Calculated properties

K2Al2Sb2O7 (space group P-3m1) by r2SCAN0, of the electrons alone, at long wavelengths => birefringence 0.094, refractive index n 1.684
weberite calcium pyroantimonate by r2SCAN, of the electrons alone, at long wavelengths => birefringence 0.019, refractive index n 1.913
lanthanum lutetium oxide (space group Pnma) by r2SCANh, of the electrons alone, at long wavelengths => birefringence 0.051, refractive index n 2.035
Ca3FeRhO6 (space group R-3c) by HSE06, on the structure from r2SCAN, of the electrons alone, at long wavelengths => birefringence 0.380, refractive index n 2.144